DFT results

| Formula | Symmetry | Case | Functional | Remark | Maximum zone-center phonon frequency (no LO-TO splitting) [cm⁻¹] |
|---|---|---|---|---|---|
| PtTe2 | P-3m1 | +1% uniaxial strain along [11-20], other dimensions held | GGA-PBEsol | without LO-TO splitting | 169 |